First-principles data

We ran r2SCAN on Gd2InGe2 (#127) and found that its color coordinate L* is 76, its a* (CIELAB colour) is -1, its b* (CIELAB color) is 0.00 and its chroma in the CIE L*a*b* colour space is 1.

We ran r²SCAN+rVV10 on AgRhTe4 (#10) and found that its interband ε2 at 0.5 eV is 28, its interband ε2 at 0.75 eV is 38, its interband ε2 at 1 eV is 32, its interband ε2 at 1.25 eV is 24, its interband ε2 at 1.5 eV is 24 and its interband ε2 at 2 eV is 20.